Calculated properties

[DFT-HSE06] tetragonal Rh₂PtIn (space group #123), Zn_In, on 1 of 8 sublattice sites: substitutional energy = 0.42 eV
[AM05] hexagonal TaCrAlC (space group #186), (101̄0) slab, 5.1 Å thick layer: magnetization M = 0.45 μB per atom
[DFT-r2SCAN] tetragonal Co₃PtNi₂ (space group #141), (0 0 1) slab, 21.0 Å thick layer: density of states within about 0.2 eV of the Fermi energy = 0.799 states/eV per atom, spin polarisation in the vicinity of the Fermi level = -67.07 %, highest spin magnetic moment among all atomic sites = 2.190 μB
[PBEsol+SOC] rock-salt AmP, (0 0 1) slab, 11.2 Å thick layer: density of states within about 0.2 eV of the Fermi energy = 2.105 states/eV per atom, highest spin magnetic moment among all atomic sites = 5.755 μB, largest absolute orbital contribution to an atom's magnetic moment = 1.123 μB
[DFT-PBEsol] trigonal U₂N₃ (space group #164), (0001) slab, 5.7 Å thick layer: surface energy per unit area = 1.34 J/m2
[DFT-r2SCAN] hexagonal YH₂Cl (space group #191), (112̄0) slab, 7.6 Å thick layer: z_max − z_min of the slab's atomic positions = 6.424 Å, minimum distance between any two atoms = 2.064 Å
[DFT (LDA)] Ta2Mo5 (space group R-3m): density of states within about 0.4 eV of the Fermi energy = 0.508 states/eV per atom
[DFT-PBEsol] SrTaNO2 (space group I4cm), Y substituting for Sr, 1 in 8: substitutional energy = -0.21 eV
[rigid-ion Morse (force field)] rhombohedral ordered Ba₀.₂₅Sr₀.₂₅Ca₀.₅Zr₀.₅Ti₀.₅O₃ (space group #160): Γ-point frequency of the computational cell's topmost phonon branch = 1005 cm^-1
[rVV10] hexagonal TaW₃S₂Se₆ (space group #187): density of states within about 0.4 eV of the Fermi energy = 0.188 states/eV per atom
[DFT-HSE06] trigonal ordered In₀.₅Al₀.₅P₀.₂₅As₀.₇₅ (space group #156): average volume per atom = 24.9 Å^3/atom
[DFT-r2SCAN] trigonal NaSrLaBr₆ (space group #143), Naᵢ⁰, simulation box of 27 atoms: largest displacement of a host atom = 1.113 Å